DFT results

Within RPBE//rev-vdW-DF2, the conversion of adsorbed Pt(C2H5)F5 and adsorbed hydrogen into adsorbed PtF5 and adsorbed C2H6 on Pt(111) (remark: this method puts whole depositions too far uphill) is found to have a reaction energy with each species adsorbed separately of 0.33 eV.

*AlHCl → *AlCl + *H on Ni2Al3(10-11) (Al-terminated) was studied in r²SCAN+rVV10//rev-vdW-DF2 (remark: this method puts whole depositions too far uphill), where its reaction energy with each species adsorbed separately equals -0.19 eV.

Within rev-vdW-DF2//r²SCAN+rVV10, the reaction O-H* + O-SiH(NMe2)2* → (O)2SiH(NMe2)* + HNMe2 (later ligand exchange; following O-H* + SiH(NMe2)3 → O-SiH(NMe2)2* + HNMe2; the grafted Si is bonded to one O of the surface) on Si(100)-2×1 slab with one OH on every dimer atom on one side of the row and one H on every dimer atom on the other (cell area 1.18 nm²) (remark: not checked against measurements; may be largely strain) is found to have an E(separated products) − E(initial state) of 0.36 eV, a surface reaction energy before desorption of the gaseous product of 0.04 eV and an E_des of the gas-phase product of 0.33 eV.

chlorine loss from adsorbed SiCl3F (SiCl3F* → SiCl2F* + Cl*) on the Ni/Si-terminated NiSi(010) slab with bulk axes b < a < c was studied in r²SCAN+rVV10//rev-vdW-DF2 (remark: not checked against measurements), where its reaction energy with each species adsorbed separately equals -1.34 eV.

Within r²SCAN on r²SCAN+rVV10 geometries, the reaction Ga-O + H2O → Ga-OH + H-O of one molecule with one Ga-O bond in InGaZnO4 in the amorphous state (at a 1.87 Å Ga–O bond taken as representative, attacked Ga coordinated to 5 O, leaving O to 1 Ga, 2 Zn and 1 In at angles of 103°, 106° and 131° to the bond) (remark: the same calculation in r2SCAN+rVV10 missed its lab check on reaction energies; a learned potential made the glass; other bonds change too; the search is unsure in glasses with a metal; the attacked bond doesn't fully break) is found to have a net reaction energy E_rxn (reference: molecule in vacuum and empty glass matrix, negative values favorable) of 0.34 eV.

Within r²SCAN+rVV10//rev-vdW-DF2, the reaction Al(CH3CH(CH2)CH3)I2* → AlI2* + CH3CH(CH2)CH3* on Al/Cu-terminated η2-CuAl(001) (axes b < c < a) (remark: this method puts whole depositions too far uphill) is found to have a reaction energy with each species adsorbed separately of 0.23 eV.

Within optB88-vdW//rev-vdW-DF2, CH3NCH(ads) → CH3N(ads) + CH(ads) on Al/Cu-terminated θ CuAl2(101) (remark: not checked against measurements) is found to have a reaction energy with each species adsorbed separately of -0.30 eV.

the reaction SiHOC(CF3)(CHC(CF3)(O))* → hfac* + SiH* on Ir(100) (hfac: hexafluoroacetylacetonate) was studied in r²SCAN+rVV10//rev-vdW-DF2 (remark: not checked against measurements), where its reaction energy with each species adsorbed separately equals -0.81 eV.